MgSn(BO₃)₂ in No. 148; r²SCAN; effective mass of electrons 0.72 mₑ
GeBr·H₂O in No. 8; r2SCAN+rVV10; effective mass of electrons 0.05 mₑ
NaYGeS₄ in No. 4; r²SCAN; effective mass of electrons 1.62 mₑ
Zr₃I₄Br₂ in No. 8; r²SCAN; effective mass of electrons 0.63 mₑ
B₂SeS in No. 166; r²SCAN; effective mass of electrons 0.46 mₑ
HfNBr in No. 59; r²SCAN; effective mass of electrons 0.53 mₑ
Tl3SbO4 in P63; r²SCAN; effective mass of electrons 0.50 mₑ
Na₂Cd₃O₄ in No. 8; r²SCAN; effective mass of electrons 0.22 mₑ
KCaI₂Br in No. 63; r2SCAN+rVV10; effective mass of electrons 0.65 mₑ
Ga₃AlO₆ in No. 146; r²SCAN; effective mass of electrons 0.30 mₑ
ThTe₂I₂ in No. 2; r²SCAN; effective mass of electrons 1.51 mₑ
ZrBr₂ in No. 194; r²SCAN; effective mass of electrons 0.65 mₑ